Compound  Symmetry  System  Theory  Remark  Density of states within about 0.4 eV of the Fermi level [states/eV per atom]
tetragonal Hf3Te2  I4/mmm  iridium incorporated on the hafnium sublattice (10-fold site), 1 of 15 replaced  r2SCAN  -  0.482
Ta2MoIr3  Pmc21  -  vdW-DF2  -  0.620
tetragonal Au6Ag  P4/mmm  nickel incorporated on the gold sublattice (12-fold site), 1 of 24 replaced  optB86b-vdW  -  0.386
monoclinic Hf15Te10Br2  Cm  middle dopant pair  r2SCAN+rVV10  -  0.489
Co2Ni2Si3Ge5  Cm  neutral Ge-on-Si antisite (site 2 of 3), 36-atom cell  HSE06  -  0.193
VSe5  Cmcm  -  HSE06+D3(BJ)  doubtful: the k-mesh, or the interpolation on it, may be too coarse  0.100
orthorhombic Pt2PdGe  Fmmm  -  PBEsol  -  0.346
triclinic Zr2IrP  P-1  -  HSE06  -  0.497
orthorhombic SnSi5C4Ge2  Pmm2  -  rMS-RPBEl  -  0.113
Ti3WGe4Si4  P2  -  OFR2  -  0.380
LaPd4Al  Cmmm  Ba substituting for La, 1 in 6  r2SCAN  -  0.321
hexagonal IrAl3  P63/mmc  tantalum incorporated on the iridium sublattice, Ta doping level: 5.56%  SG4  -  0.222